Calculated properties

- a-InGaO (In:Ga = 1:2), O atom (bonded to 2 In and 1 Ga; to 2 In and 2 Ga without the defect; 2.33 Å from the defect) at an O vacancy holding one H (charge +1; as H on metal; the missing O was bonded to 1 In and 2 Ga; nearest metals Ga at 1.9 Å, Ga at 2.0 Å, In at 2.3 Å, In at 3.3 Å and Ga at 3.5 Å): r²SCAN (remark: not checked against measurements; a learned potential made the glass; without the cell's charged background, about 0.2 eV higher per unit of positive charge; with the core hole its sign may differ) initial-state O 1s binding-energy shift (relative to its element's mean in the defect-free film) 0.34 eV, initial-state O 1s binding-energy shift (relative to the same atom without the defect) 0.33 eV
- non-crystalline InGaZnO4, O atom (bonded to 1 In, 1 Ga and 1 Zn; 2.46 Å from the defect) at interstitial H (charge -1; as H on metal; nearest metals Ga at 1.5 Å, Zn at 2.3 Å, Ga at 2.5 Å, Ga at 2.9 Å and Zn at 3.0 Å): r²SCAN (remark: not checked against measurements; a learned potential made the glass; the structure isn't a minimum in HSE06; usually not the lowest form at this charge; without the cell's charged background, about 0.2 eV higher per unit of positive charge; with the core hole its sign may differ) initial-state O 1s binding-energy shift (relative to its element's mean in the defect-free film) 0.05 eV, initial-state O 1s binding-energy shift (relative to the same atom without the defect) 0.14 eV
- amorphous In-Ga-Zn oxide (In:Ga:Zn = 1:1:4), O atom (bonded to 1 In and 3 Zn; 3.40 Å from the defect) at an O vacancy (charge 0; the missing O was bonded to 1 In, 1 Ga and 1 Zn; nearest metals Ga at 1.4 Å, In at 1.8 Å, Zn at 2.5 Å, In at 3.5 Å and In at 3.5 Å): r²SCAN (remark: not checked against measurements; a learned potential made the glass; with the core hole its sign may differ) initial-state O 1s binding-energy shift (relative to its element's mean in the defect-free film) -0.01 eV, initial-state O 1s binding-energy shift (relative to the same atom without the defect) 0.00 eV
- amorphous In-Zn oxide (In:Zn = 1:1), O atom (bonded to 1 In and 3 Zn; 3.36 Å from the defect) at an O vacancy (charge +2; the missing O was bonded to 3 In and 1 Zn; nearest metals Zn at 2.1 Å, In at 2.2 Å, In at 2.5 Å, In at 2.7 Å and Zn at 3.4 Å): r²SCAN (remark: not checked against measurements; a learned potential made the glass; without the cell's charged background, about 0.2 eV higher per unit of positive charge; with the core hole its sign may differ) initial-state O 1s binding-energy shift (relative to its element's mean in the defect-free film) -0.49 eV, initial-state O 1s binding-energy shift (relative to the same atom without the defect) -0.07 eV
- amorphous oxide with a metal composition of In:Ga:Zn = 3:1:2, O atom (bonded to 3 In and 1 Zn; 2.81 Å from the defect) at an O vacancy holding one H (charge +1; as H on metal; the missing O was bonded to 4 In; nearest metals In at 2.1 Å, In at 2.3 Å, In at 2.3 Å, In at 2.5 Å and Ga at 3.5 Å): r²SCAN (remark: not checked against measurements; a learned potential made the glass; without the cell's charged background, about 0.2 eV higher per unit of positive charge; with the core hole its sign may differ) initial-state O 1s binding-energy shift (relative to its element's mean in the defect-free film) 0.08 eV, initial-state O 1s binding-energy shift (relative to the same atom without the defect) 0.18 eV
- amorphous oxide with a metal composition of In:Ga:Zn = 2:1:2, O atom (bonded to 2 In, 1 Ga and 1 Zn; 3.27 Å from the defect) at an O vacancy (charge +2; the missing O was bonded to 3 In and 1 Zn; nearest metals In at 2.1 Å, Zn at 2.1 Å, In at 2.3 Å, In at 2.7 Å and In at 3.3 Å): r²SCAN (remark: not checked against measurements; a learned potential made the glass; without the cell's charged background, about 0.2 eV higher per unit of positive charge; with the core hole its sign may differ) initial-state O 1s binding-energy shift (relative to its element's mean in the defect-free film) -0.26 eV, initial-state O 1s binding-energy shift (relative to the same atom without the defect) -0.20 eV
- amorphous Ga-Zn oxide (Ga:Zn = 5:1), O atom (bonded to 1 Ga and 3 Zn; 2.65 Å from the defect) at an O vacancy (charge 0; the missing O was bonded to 2 Ga and 2 Zn; nearest metals Ga at 1.5 Å, Ga at 1.7 Å, Zn at 2.5 Å, Zn at 2.6 Å and Ga at 3.3 Å): r²SCAN (remark: not checked against measurements; a learned potential made the glass; with the core hole its sign may differ) initial-state O 1s binding-energy shift (relative to its element's mean in the defect-free film) 0.38 eV, initial-state O 1s binding-energy shift (relative to the same atom without the defect) 0.29 eV
- non-crystalline Ga2O3, O atom (bonded to 3 Ga; 3.70 Å from the defect) at an O vacancy holding two H (charge +2; as one H on metal and a hydroxyl; the missing O was bonded to 3 Ga; nearest metals Ga at 1.8 Å, Ga at 1.9 Å, Ga at 2.4 Å, Ga at 3.1 Å and Ga at 3.5 Å): r²SCAN (remark: not checked against measurements; a learned potential made the glass; without the cell's charged background, about 0.2 eV higher per unit of positive charge; with the core hole its sign may differ) initial-state O 1s binding-energy shift (relative to its element's mean in the defect-free film) -0.26 eV, initial-state O 1s binding-energy shift (relative to the same atom without the defect) -0.04 eV
- amorphous oxide with a metal composition of In:Ga:Zn = 2:1:3, O atom (bonded to 1 In, 1 Ga and 2 Zn; 3.54 Å from the defect) at interstitial H (charge +1; as a hydroxyl; nearest metals Zn at 2.4 Å, Zn at 2.4 Å, In at 2.7 Å, In at 2.8 Å and In at 2.8 Å): r²SCAN (remark: not checked against measurements; a learned potential made the glass; without the cell's charged background, about 0.2 eV higher per unit of positive charge; with the core hole its sign may differ) initial-state O 1s binding-energy shift (relative to its element's mean in the defect-free film) 0.13 eV, initial-state O 1s binding-energy shift (relative to the same atom without the defect) 0.22 eV
- amorphous In-Ga-Zn oxide (In:Ga:Zn = 2:2:1), O atom (bonded to 1 In, 1 Ga and 1 Zn; 3.74 Å from the defect) at interstitial H (charge -1; as a hydroxyl; nearest metals Ga at 2.4 Å, In at 2.4 Å, Zn at 2.5 Å, Zn at 2.7 Å and In at 3.1 Å): r²SCAN (remark: not checked against measurements; a learned potential made the glass; metals trap two of the electrons, and in HSE06 such forms are almost never as stable as charge +1; includes a lasting rearrangement of the glass; without the cell's charged background, about 0.2 eV higher per unit of positive charge; with the core hole its sign may differ) initial-state O 1s binding-energy shift (relative to its element's mean in the defect-free film) 0.24 eV, initial-state O 1s binding-energy shift (relative to the same atom without the defect) -0.04 eV
- amorphous oxide with a metal composition of In:Ga:Zn = 1:1:2, O atom (neighbours Ga at 1.88 Å (which has 4 O), Zn at 1.99 Å (5 O), Zn at 2.18 Å (4 O), In at 2.23 Å (6 O); 2.59 Å from the defect) at interstitial H (charge -1; as H on metal; nearest metals Zn at 1.7 Å, In at 2.1 Å, Zn at 2.3 Å, Ga at 2.6 Å and In at 3.2 Å): r²SCAN (remark: not checked against measurements; a learned potential made the glass; usually not the lowest form at this charge; without the cell's charged background, about 0.2 eV higher per unit of positive charge; with the core hole its sign may differ) initial-state O 1s binding-energy shift (relative to its element's mean in the defect-free film) 0.04 eV, initial-state O 1s binding-energy shift (relative to the same atom without the defect) -0.41 eV
- amorphous oxide with a metal composition of In:Ga:Zn = 4:1:1, O atom (bonded to 3 In and 1 Zn; 3.95 Å from the defect) at an O vacancy holding one H (charge -1; as H on metal; the missing O was bonded to 3 In and 1 Ga; nearest metals In at 1.6 Å, In at 1.7 Å, In at 2.5 Å, In at 3.3 Å and In at 3.4 Å): r²SCAN (remark: not checked against measurements; a learned potential made the glass; it may ionize in a larger cell; metals trap two of the electrons, and in HSE06 such forms are almost never as stable as charge +1; without the cell's charged background, about 0.2 eV higher per unit of positive charge; with the core hole its sign may differ) initial-state O 1s binding-energy shift (relative to its element's mean in the defect-free film) 0.25 eV, initial-state O 1s binding-energy shift (relative to the same atom without the defect) 0.12 eV
- a-InZnO (In:Zn = 2:1), O atom (bonded to 3 In; 2.95 Å from the defect) at an O vacancy holding one H (charge +1; as H on metal; the missing O was bonded to 3 In; nearest metals In at 2.0 Å, In at 2.1 Å, In at 2.8 Å, In at 3.3 Å and In at 3.7 Å): r²SCAN (remark: not checked against measurements; a learned potential made the glass; without the cell's charged background, about 0.2 eV higher per unit of positive charge; with the core hole its sign may differ) initial-state O 1s binding-energy shift (relative to its element's mean in the defect-free film) -0.41 eV, initial-state O 1s binding-energy shift (relative to the same atom without the defect) -0.01 eV
- amorphous In-Ga-Zn oxide (In:Ga:Zn = 3:1:1), O atom (bonded to 3 In; 2.75 Å from the defect) at interstitial H (charge -1; as H on metal; nearest metals In at 1.8 Å, In at 2.2 Å, Ga at 2.6 Å, In at 2.8 Å and In at 3.4 Å): r²SCAN (remark: not checked against measurements; a learned potential made the glass; usually not the lowest form at this charge; includes a lasting rearrangement of the glass; without the cell's charged background, about 0.2 eV higher per unit of positive charge; with the core hole its sign may differ) initial-state O 1s binding-energy shift (relative to its element's mean in the defect-free film) -0.57 eV, initial-state O 1s binding-energy shift (relative to the same atom without the defect) -0.04 eV
- amorphous In-Zn oxide (In:Zn = 1:5), O atom (bonded to 1 In and 3 Zn; 3.22 Å from the defect) at an O vacancy holding one H (charge -1; as H on metal; the missing O was bonded to 3 In; nearest metals In at 2.1 Å, In at 2.1 Å, In at 2.3 Å, In at 3.5 Å and Zn at 3.5 Å): r²SCAN (remark: not checked against measurements; a learned potential made the glass; it may ionize in a larger cell; metals trap two of the electrons, and in HSE06 such forms are almost never as stable as charge +1; without the cell's charged background, about 0.2 eV higher per unit of positive charge; with the core hole its sign may differ) initial-state O 1s binding-energy shift (relative to its element's mean in the defect-free film) 0.01 eV, initial-state O 1s binding-energy shift (relative to the same atom without the defect) -0.16 eV
- a-GaZnO (Ga:Zn = 1:1), O atom (bonded to 1 Ga and 3 Zn; 3.80 Å from the defect) at an O vacancy (charge +2; the missing O was bonded to 1 Ga and 3 Zn; nearest metals Ga at 2.5 Å, Zn at 2.6 Å, Zn at 2.7 Å, Zn at 2.8 Å and Ga at 3.6 Å): r²SCAN (remark: not checked against measurements; a learned potential made the glass; includes a lasting rearrangement of the glass; without the cell's charged background, about 0.2 eV higher per unit of positive charge; with the core hole its sign may differ) initial-state O 1s binding-energy shift (relative to its element's mean in the defect-free film) 0.64 eV, initial-state O 1s binding-energy shift (relative to the same atom without the defect) 0.45 eV